r2SCAN+rVV10 predicts that the (100) surface plane of tetragonal yttrium cobalt germanide (YCo2Ge2) (space group P4/nmm) (6.0 Å slab) has a surface energy of 1.83 J/m2.
PBEsol predicts that the tetragonal Al2SiSe(110) surface (space group I-42d) (4.0 Å slab) has a surface energy of 0.62 J/m2.
PET-OMat-S (machine-learned potential) gives the orthorhombic intermetallic V11Co(001) surface (space group Immm) (6.1 Å slab) a surface energy of 2.69 J/m2.
PBEsol predicts that the (110) surface plane of cubic lithium lutetium nickel germanide (LiLuNiGe) (space group F-43m) (8.7 Å slab) has a surface energy of 1.04 J/m2.
optB88-vdW predicts that the inverse Heusler Fe2CoAl(110) surface (4.0 Å slab) (remark: doubtful: it includes the strain energy of another functional's geometry) has a surface energy of 2.44 J/m2.
PBEsol gives the (100) surface plane of tetragonal lanthanum tin selenide (LaSnSe) (space group P4/nmm) (4.2 Å slab) a surface energy of 0.67 J/m2.
r2SCAN+rVV10 gives the (100) surface of Ga3P2As (space group C2/m) (11.8 Å film) (remark: doubtful: it includes the strain energy of another functional's geometry) a surface energy of 0.95 J/m2.
MACE-MPA-0 (machine-learned potential) predicts that the monoclinic Ga5AlN3Sb3(010) surface (space group Cm) (5.6 Å slab) has a surface energy of 0.35 J/m2.
PET-OMat-S (machine-learned potential) predicts that the orthorhombic intermetallic Ni2AgSn(100) surface (space group Ama2) (8.8 Å slab) has a surface energy of 0.87 J/m2.
PET-OMAD-S (machine-learned potential) predicts that the (0001) surface of V3Zn3Al (space group P63/m) (10.9 Å film) has a surface energy of 1.77 J/m2.
r2SCAN gives the (110) surface plane of orthorhombic zirconium nitride (Zr4N) (space group Cmce) (11.1 Å slab) a surface energy of 2.34 J/m2.
PET-OMat-S+D3(BJ) (machine-learned potential) predicts that the (10-10) surface plane of hexagonal manganese selenide (MnSe) (space group P6_3mc) (14.3 Å slab) (remark: not the ground state) has a surface energy of 0.56 J/m2.
HSE06 gives the (0001) surface plane of hexagonal francium arsenide (Fr3As) (space group P6_3/mmc) (22.7 Å slab) (remark: doubtful: it includes the strain energy of another functional's geometry) a surface energy of 0.13 J/m2.
HSE06 gives the tetragonal GdCuOSe(100) surface (space group P4/nmm) (5.8 Å slab) (remark: doubtful: it includes the strain energy of another functional's geometry) a surface energy of 0.97 J/m2.
SevenNet-l3i5 (machine-learned potential) predicts that the monoclinic intermetallic Au3Ag8(100) surface (space group C2/m) (13.1 Å slab) has a surface energy of 0.97 J/m2.
EAM (force field) gives the (110) surface of Heusler TiPd2Al (space group Fm-3m) (10.9 Å film) a surface energy of 1.32 J/m2.
r2SCAN gives the (010) surface of Ba2CaF6 (space group Immm) (11.9 Å film) a surface energy of 1.32 J/m2.
r2SCAN predicts that the monoclinic Ti6C3O2(110) surface (space group C2/m) (13.0 Å slab) has a surface energy of 2.83 J/m2.
HSE06 gives the (100) surface of Y2Sc3GaN6 (space group C2/m) (6.9 Å film) a surface energy of 0.87 J/m2.
MACE-MPA-0 (machine-learned potential) gives the monoclinic Cs2HOCl(010) surface (space group P2_1/m) (9.3 Å slab) a surface energy of 0.20 J/m2.
PET-MAD-S 1.6 (machine-learned potential) gives the (11-20) surface plane of hexagonal niobium molybdenum ruthenium carbide (NbMoRuC) (space group P-6m2) (7.5 Å slab) a surface energy of 2.75 J/m2.
r2SCAN+rVV10 gives the monoclinic Co2P2O7(110) surface (space group C2/m) (5.0 Å slab) (remark: doubtful: it includes the strain energy of another functional's geometry) a surface energy of 0.79 J/m2.
HSEsol gives the orthorhombic La3Pt2NiZnSn2(010) surface (space group Amm2) (12.9 Å slab) (remark: doubtful: it includes the strain energy of another functional's geometry) a surface energy of 1.16 J/m2.
LDA predicts that the (10-10) surface of Cs2SnCl6 (space group P-3m1) (6.2 Å film) (remark: doubtful: it includes the strain energy of another functional's geometry) has a surface energy of 0.17 J/m2.